At the rMS-RPBEl level, Ag₂InCl₃ [Immm] (remark: doubtful: it relaxed to a cell whose proportions differ from the given one's by over 8%) shows a volume of 28 Å³ per atom.
According to PET-OMat-S (machine-learned potential), zinc blende CoN has a volume of 10 Å³ per atom.
According to r²SCAN, Mg₂CdO₃ [P-3m1] ((10-10) biaxial strain, ε = +0.8%) has a volume of 11 Å³ per atom.
According to HISS, IrTeS₂ [C2/m] has a volume of 21 Å³ per atom.